formula & symmetry & method & formation energy [eV per atom] \\
\hline
Ru3 Si1 Sn2 & Cmmm & MS0 & -0.20 \\